Computed values

We ran PBEsol on α-MoB2 (space group P6/mmm, no. 191) and found that its near-Fermi-level density of states (DOS, window half-width ≈ 0.4 eV) is 0.497 states/eV per atom.

When a neutral In-on-Te antisite (site 1 of 3) in In8Te3Se2S3 (space group Cm, no. 8) (simulation box of 48 atoms) is calculated with r2SCAN, the near-Fermi-level density of states (DOS, window half-width ≈ 0.4 eV) is 0.313 states/eV per atom.

When a neutral O interstitial in Hf10In3Sb3 (space group P-62m) (32-atom cell) is calculated with r2SCAN+rVV10, the near-Fermi-level density of states (DOS, window half-width ≈ 0.4 eV) is 0.534 states/eV per atom.

We ran r2SCAN+SOC on a neutral Sn vacancy (site 2 of 3) in Ni2InSn (space group Pmm2) (24-atom cell) and found that its near-Fermi-level density of states (DOS, window half-width ≈ 0.4 eV) is 0.516 states/eV per atom.

When a Pt-on-Pd substitution (site 1 of 3) in Pd4NiCuSn2 (space group Pmmm, no. 47) (Pt doping level: 25%) is calculated with rVV10, the near-Fermi-level density of states (DOS, window half-width ≈ 0.4 eV) is 0.398 states/eV per atom.

When a neutral Pd vacancy defect (site 1 of 4) in Sr3YPd8 (space group Cm, no. 8) (simulation box of 36 atoms) is calculated with HSE06, the near-Fermi-level density of states (DOS, window half-width ≈ 0.4 eV) is 0.341 states/eV per atom.

We ran HSE06 on an Au-on-Cu substitution in Cu2GaAl3 (space group P-4m2, no. 115) (1-in-8 replacement) and found that its near-Fermi-level density of states (DOS, window half-width ≈ 0.4 eV) is 0.247 states/eV per atom.

When a Pb-on-Hf substitution (next to 2 C and 4 N) in Hf3CN2 (space group P4/mmm, no. 123) (1-in-24 replacement) is calculated with rMS-RPBEl, the near-Fermi-level density of states (DOS, window half-width ≈ 0.4 eV) is 0.247 states/eV per atom.

When a Sc-on-Zr substitution in MgZr2 (space group C2/m, no. 12) (1-in-24 replacement) is calculated with r2SCAN+SOC, the near-Fermi-level density of states (DOS, window half-width ≈ 0.4 eV) is 0.728 states/eV per atom.

We ran HSE06 on a neutral Mg-on-Zr antisite in MgZr3N (space group Pm-3m, no. 221) (simulation box of 35 atoms) and found that its near-Fermi-level density of states (DOS, window half-width ≈ 0.4 eV) is 0.411 states/eV per atom.

We ran PBEsol on ZrCr5MoP4 (space group Amm2) and found that its near-Fermi-level density of states (DOS, window half-width ≈ 0.4 eV) is 0.983 states/eV per atom, its electron spin polarization in an energy window around EF is 15.88 % and its largest on-site spin moment is 0.674 μB.

We ran BEEF-vdW on MgPd2Ag (space group P4/mmm, no. 123) (remark: doubtful: the average over energy may be far from the value at the Fermi level itself, and can even change the other way) and found that its near-Fermi-level density of states (DOS, window half-width ≈ 0.4 eV) is 0.316 states/eV per atom.

We ran r2SCAN on a neutral Au-on-In antisite in InAu2Sb (space group P-6m2, no. 187) (simulation box of 32 atoms) and found that its near-Fermi-level density of states (DOS, window half-width ≈ 0.4 eV) is 0.302 states/eV per atom.

We ran HSE06 on a B-on-C substitution (site 4 of 4) in Hf5Ta2C7 (space group C2/m, no. 12) (1-in-21 replacement) and found that its near-Fermi-level density of states (DOS, window half-width ≈ 0.4 eV) is 0.172 states/eV per atom.

When Zr4TiPt (space group Amm2, no. 38) is calculated with MS-B86bl, the near-Fermi-level density of states (DOS, window half-width ≈ 0.4 eV) is 1.163 states/eV per atom.

When a neutral S vacancy defect (site 2 of 2) in BaHf4S8 (space group R-3m, no. 166) (simulation box of 26 atoms) is calculated with PBEsol, the near-Fermi-level density of states (DOS, window half-width ≈ 0.4 eV) is 0.402 states/eV per atom.

We ran HSE06 on a neutral Cu-on-Ni antisite in Ba2NiCu (space group R3m, no. 160) (simulation box of 28 atoms) and found that its near-Fermi-level density of states (DOS, window half-width ≈ 0.4 eV) is 0.640 states/eV per atom.

When Ge substituting for Sn in CaPd4In2Sn (space group R-3m) (25% Ge) is calculated with r2SCAN, the near-Fermi-level density of states (DOS, window half-width ≈ 0.4 eV) is 0.342 states/eV per atom.

We ran BEEF-vdW on a Ba-on-Ca substitution in CaTi2O4 (space group Cmcm, no. 63) (1-in-6 replacement) and found that its near-Fermi-level density of states (DOS, window half-width ≈ 0.4 eV) is 0.447 states/eV per atom.

We ran PBEsol on a neutral Mg vacancy defect (next to 8 Ca and 6 Mg) in Ca3Mg2Al (space group P2/m, no. 10) (simulation box of 48 atoms) and found that its near-Fermi-level density of states (DOS, window half-width ≈ 0.4 eV) is 0.712 states/eV per atom.

We ran rev-vdW-DF2 on a neutral Ta vacancy defect in YTaCo4B4 (space group P4/mmm, no. 123) (simulation box of 40 atoms) and found that its near-Fermi-level density of states (DOS, window half-width ≈ 0.4 eV) is 0.510 states/eV per atom.

We ran r2SCAN+SOC on a neutral Sr interstitial in SrPtNiGa2 (space group P4/nmm, no. 129) (simulation box of 30 atoms) and found that its near-Fermi-level density of states (DOS, window half-width ≈ 0.4 eV) is 0.501 states/eV per atom.

We ran PBEsol on Hf4NiGe (space group I422) and found that its near-Fermi-level density of states (DOS, window half-width ≈ 0.4 eV) is 1.058 states/eV per atom and its ΔH_mix relative to Hf2Ge (I4/mcm) and Hf2Ni (I4/mcm) is 48.94 meV per atom.

We ran r2SCAN on Ru substituting for Rh in RhCo4 (space group P-6m2) (16.7% Ru) and found that its near-Fermi-level density of states (DOS, window half-width ≈ 0.4 eV) is 0.881 states/eV per atom, its electron spin polarization in an energy window around EF is -52.03 %, its total magnetic moment per cell is 47.51 μB and its largest on-site spin moment is 2.078 μB.